Calculated properties

Co on Si's site in diamond cubic Si (Fd-3m) (charge -2, spin 3/2, about Td symmetry, nucleus: Si with 4 Si at 2.36 Å, 5.44 Å from the atom with the most spin, mean of 6 alike) was studied in HSE06 hybrid DFT (remark: sensitive to the k-mesh; the isotropic part lacks core polarization), where its isotropic hyperfine constant a(²⁹Si) equals -0.32 MHz and its anisotropic ²⁹Si hyperfine constant b (A∥ = a + 2b) equals -0.09 MHz. Within r²SCAN on HSE06 geometries, the B–O complex (B_Si–O_C) in 4H-CSi (4H polytype, charge 0, spin 1/2, on the hexagonal site of C and the quasi-cubic site of Si, about Cs symmetry, nucleus: Si with 4 C at 1.88 to 1.90 Å, 2.64 Å from the atom with the most spin, mean of 2 alike) (remark: the isotropic part lacks core polarization) is found to have an isotropic hyperfine constant a(²⁹Si) of -43.1 MHz and an anisotropic ²⁹Si hyperfine constant b (A∥ = a + 2b) of -1.88 MHz. Within PBEsol on HSE06 geometries, the Si–vacancy complex (Si_N–V_N) in beta-N4Si3 (P63/m) (charge +1, spin 1/2, on the N site with 3 Si at a mean 1.73 Å and the N site with 3 Si at a mean 1.74 Å, about C1 symmetry, nucleus: Si with 2 N at 1.79 to 1.82 Å and 1 Si at 2.22 Å, 2.62 Å from the atom with the most spin) (remark: the isotropic part lacks core polarization) is found to have an isotropic hyperfine constant a(²⁹Si) of 21.8 MHz and an anisotropic ²⁹Si hyperfine constant b (A∥ = a + 2b) of -10.6 MHz. Within DD-PBE0 on HSE06 geometries, the Hf–O complex (Hf_Si–O_i) in α-quartz O2Si (P3221) (charge -1, spin 1/2, about C1 symmetry, nucleus: Si with 4 O at 1.59 to 1.63 Å, 2.96 Å from the atom with the most spin) (remark: the isotropic part lacks core polarization) is found to have an isotropic hyperfine constant a(²⁹Si) of 1.31 MHz and an anisotropic ²⁹Si hyperfine constant b (A∥ = a + 2b) of -0.44 MHz.